Calculated properties

| formula | functional | result |
|---|---|---|
| I4/mcm SrS₂ (100) grown on R3̄m Bi₂Te₃ (0001) | r²SCAN+rVV10 with HSE06 band edges | valence band offset ΔEv (positive if lower in Bi₂Te₃) 0.308 eV; conduction band offset ΔEc (positive if lower in Bi₂Te₃) 2.42 eV |
| P6₃/mmc LaSeF (101̄0) grown on Pnma LaYO₃ (001) | r²SCAN+rVV10 with HSE06 band edges | valence band offset ΔEv (positive if lower in LaYO₃) 0.448 eV; conduction band offset ΔEc (positive if lower in LaYO₃) -3.46 eV |
| C2/m ZnV2O6(001) on R-3m BaGeF6(01-12) | r²SCAN+rVV10 with HSE06 band edges | valence band offset ΔEv (positive if lower in BaGeF₆) 3.12 eV; conduction band offset ΔEc (positive if lower in BaGeF₆) -1.85 eV |
| Fdd2 Sr3P4(100) on R3m GeTe(11-20) | r²SCAN+rVV10 with HSE06 band edges | valence band offset ΔEv (positive if lower in GeTe) -1.13 eV; conduction band offset ΔEc (positive if lower in GeTe) -0.336 eV |